## Zn2MgN2 (P-3m1)
DFT (r2SCAN) results
root mean square displacement (RMSD) of nitrogen atoms along a single axis at 0 K: 5.7 pm
root mean square displacement (RMSD) of nitrogen atoms along a single axis at 300 K: 8.3 pm
root mean square displacement (RMSD) of magnesium atoms along a single axis at 0 K: 5.8 pm
root mean square displacement (RMSD) of magnesium atoms along a single axis at 300 K: 10.0 pm
root mean square displacement (RMSD) of zinc atoms along a single axis at 0 K: 4.4 pm
root mean square displacement (RMSD) of zinc atoms along a single axis at 300 K: 9.1 pm

## SnMgAg2S4 (I-4)
DFT (r2SCAN) results
root mean square displacement (RMSD) of tin atoms along a single axis at 0 K: 4.0 pm
root mean square displacement (RMSD) of tin atoms along a single axis at 300 K: 11.1 pm